Simulation summary

According to DFT-PBEsol, trigonal Bi2Mg2Ca in #164 ([11-20] axis strained uniaxially by -3%) has a strain energy of 5.290 meV/atom and a stress along the uniaxial loading direction (positive for tension) of -1.825 GPa.

At the DFT-PBE level, monoclinic Al3InSc2N6 in #12 shows a theoretical minimum direct band gap of 2.016 eV.